Computed values

BaCuSn (P63/mmc) | r2SCAN+SOC | D(E) averaged from about 0.4 eV below to about 0.4 eV above E_F: 0.674 states/eV per atom
Ti2Se3 (P-31c), neutral Ti vacancy (VTi) (site 1 of 3), 40-atom host supercell | GFN1-xTB (tight binding) (remark: doubtful: it relaxed to a cell whose proportions differ from the given one's by over 8%) | D(E) averaged from about 0.4 eV below to about 0.4 eV above E_F: 2.506 states/eV per atom
Ti2TaMoC3 (P-1) | HSE | D(E) averaged from about 0.4 eV below to about 0.4 eV above E_F: 0.324 states/eV per atom | enthalpy of mixing ΔH_mix from the C2/m end members Ti2Ta2C3 and Ti2Mo2C3: 10.01 meV per atom
IrGe4 (P3121), Sc replacing Ir (ScIr), sublattice concentration 1/6 | HISS | D(E) averaged from about 0.4 eV below to about 0.4 eV above E_F: 0.235 states/eV per atom
ZrTi5C6 (P-3m1), vanadium replacing Ti (site 1 of 3), 20% V doping | r²SCAN | D(E) averaged from about 0.4 eV below to about 0.4 eV above E_F: 0.224 states/eV per atom
Hf3Zr3CN3 (Cm), Bi replacing Hf (BiHf) (next to 3 N), sublattice concentration 1/9 | r2SCAN+SOC | D(E) averaged from about 0.4 eV below to about 0.4 eV above E_F: 0.390 states/eV per atom
Ru7CuAl6 (P4/mmm), Ge replacing Al (GeAl) (site 2 of 3), 8.33% Ge doping | GGA-PBEsol | D(E) averaged from about 0.4 eV below to about 0.4 eV above E_F: 0.841 states/eV per atom
CrRh2Se4 (P-1), neutral Rh vacancy (VRh), 28-atom host supercell | r2SCAN+rVV10 | D(E) averaged from about 0.4 eV below to about 0.4 eV above E_F: 0.275 states/eV per atom | DOS spin polarization near E_F: 0.36 % | net spin magnetic moment per cell: 0.340 μB | largest local magnetic moment (spin contribution): 3.162 μB
Ti2ZnSb3 (P-4m2), Au replacing Zn (AuZn), sublattice concentration 1/4 | HISS | D(E) averaged from about 0.4 eV below to about 0.4 eV above E_F: 0.444 states/eV per atom
Ta5WC6 (C2/m), Ge replacing C (GeC) (next to 4 Ta and 2 W), sublattice concentration 1/18 | mBEEF | D(E) averaged from about 0.4 eV below to about 0.4 eV above E_F: 0.345 states/eV per atom
TaSn2S2Se4 (P3m1), neutral Se vacancy (VSe) (site 2 of 4), 36-atom host supercell | HISS | D(E) averaged from about 0.4 eV below to about 0.4 eV above E_F: 0.192 states/eV per atom
RhPd3Ge4 (Pm), neutral Pd interstitial, 32-atom cell | r2SCAN+SOC | D(E) averaged from about 0.4 eV below to about 0.4 eV above E_F: 0.261 states/eV per atom
Pd2Ni3 (Pm) | MS1 | D(E) averaged from about 0.4 eV below to about 0.4 eV above E_F: 0.590 states/eV per atom | DOS spin polarization near E_F: -44.88 % | largest local magnetic moment (spin contribution): 1.124 μB
V11Fe (C2/m) | r²SCAN | D(E) averaged from about 0.4 eV below to about 0.4 eV above E_F: 1.312 states/eV per atom
FeSn2 (Fmmm), As substituting for Fe, 1 in 12 | HSEsol | D(E) averaged from about 0.4 eV below to about 0.4 eV above E_F: 0.357 states/eV per atom | DOS spin polarization near E_F: 1.05 % | net spin magnetic moment per cell: 2.716 μB | largest local magnetic moment (spin contribution): 3.051 μB
NpH3 (P-3m1), neutral Np vacancy, 48-atom cell | PBEsol+D3(BJ)-ATM | D(E) averaged from about 0.4 eV below to about 0.4 eV above E_F: 0.940 states/eV per atom | DOS spin polarization near E_F: 5.20 % | net spin magnetic moment per cell: 2.433 μB | largest local magnetic moment (spin contribution): 2.870 μB
BaSrAg2Zn2 (P-3m1), neutral Ag vacancy (VAg), 24-atom host supercell | r²SCAN | D(E) averaged from about 0.4 eV below to about 0.4 eV above E_F: 0.656 states/eV per atom
Sc6PAs5 (C2/m) | HISS | D(E) averaged from about 0.4 eV below to about 0.4 eV above E_F: 0.070 states/eV per atom
LaPt3Sn (P4mm), neutral La vacancy (VLa), 30-atom host supercell | r²SCAN | D(E) averaged from about 0.4 eV below to about 0.4 eV above E_F: 0.392 states/eV per atom
CaSc2In9 (P4/mmm), neutral Sc interstitial, 24-atom cell | MS-PBEl | D(E) averaged from about 0.4 eV below to about 0.4 eV above E_F: 0.471 states/eV per atom
Pd2SeS3 (P21) | MS0 | D(E) averaged from about 0.4 eV below to about 0.4 eV above E_F: 0.084 states/eV per atom
Hf15TiIr8 (R-3m) | BEEF-vdW | D(E) averaged from about 0.4 eV below to about 0.4 eV above E_F: 0.906 states/eV per atom
Ni8InSn2 (Immm) | r²SCAN | D(E) averaged from about 0.4 eV below to about 0.4 eV above E_F: 0.883 states/eV per atom
PtAu2Sn3 (R-3c) | SOGGA | D(E) averaged from about 0.4 eV below to about 0.4 eV above E_F: 0.380 states/eV per atom